Ti2NbCN2 [P63mc] | PBEsol | formation energy per atom: -1.45 eV atom⁻¹
B4 Hf1 Ti1 [P6/mmm] | r2SCAN | shear modulus μ: 259 GPa | elastic modulus: 582 GPa
Fe2 O9 Tb4 [P2_1/c] | r2SCAN (remark: 4f moments left out) | net magnetization: 0.00 μB/atom
Nb1 Re1 S4 [Pmma], temperature: 300 | r2SCAN+rVV10 | largest eigenvalue of κ_lat (r2SCAN, phonon BTE, T = 300 K): 92.69 W/m-K | Tr(κ_L)/3 of the isotopically pure material at room temperature (BTE, r2SCAN functional): 56.57 W/m-K | proportion of heat-carrying phonon scattering due to four-phonon interactions in an r2SCAN BTE calculation at room temperature: 3.0 % | cutoff MFP giving half of the total lattice thermal conductivity at room temperature by the BTE with the r2SCAN meta-GGA: 172.8 nm | r2SCAN-BTE κ_l ∥ a at room temperature: 3.13 W/m-K | phonon thermal conductivity along b at room temperature from r²SCAN Boltzmann transport calculations: 92.69 W/m-K